Computed values

## amorphous SiO₂ surface with an OH density of 4.1 nm⁻², reaction [C5H9O2]* + Hf(NMe2)4 → NMe2* + [C5H9O2]Hf(NMe2)3 (Hf(NMe2)4 = tetrakis(dimethylamido)hafnium) at a full inhibitor layer of pivalic acid (bound by tBuCOOH + OH* → C5H9O2* + H2O; 2.8 per nm²), less one molecule per cell,, 1.45 nm² cell
r2SCAN+rVV10 results
remark: an unconfirmed saddle; one patch of a glass that a learned potential made; the slab has a lower form
reacting Hf-O distance at the transition state: 3.95 Å
reacting N-Si distance at the transition state: 2.65 Å
reacting Hf-N distance at the transition state: 2.24 Å
reacting O-Si distance at the transition state: 1.68 Å

## amorphous Si₃N₄ surface with 4.3 NH₂ nm⁻² and 4.3 NH nm⁻², reaction [CH3O3S]* + HfCl4 → Cl* + [CH3O3S]HfCl3 at a full inhibitor layer of methanesulfonic acid (bound by MeSO3H + NH2* → CH3SO3* + NH3; 3.4 per nm²), less one molecule per cell,, 1.16 nm² cell
r2SCAN+rVV10 results
remark: one patch of a glass that a learned potential made; the slab has a lower form
reacting Hf-O distance at the transition state: 2.80 Å
reacting Cl-Si distance at the transition state: 2.15 Å
reacting Hf-Cl distance at the transition state: 2.64 Å
reacting O-Si distance at the transition state: 3.14 Å